Compound	Case	Functional	Formation energy [eV]
tetragonal perovskite barium titanate	point defect Vac<sub>Ba</sub> (q = 0), 40-atom host supercell, chemical potentials taken from the elemental phases	PBEsol	8.87